DFT results

Q: What does r2SCAN+rVV10 give for the band of the symmetric Si-C stretch of CH3 bonded to Si (mixed with the motion of the slab's own bonds; symmetric Si-O stretch of O bonded to two Si; one mode per cell) at the reacting site after the step O-H* + SiMe3(NMe2) → O-SiMe3* + HNMe2 on dried amorphous SiO2 with strained, exposed Si sites and 1.4 free OH/nm² (1.5 nm² cell) (remark: such values missed their lab check in r2SCAN+rVV10; one small patch, and a learned potential made the glass; the product may have lower forms; less sure, as it couples to atoms that were held)?
A: The harmonic wavenumber is 586 cm-1 and the harmonic wavenumber with D in place of H is 539 cm-1.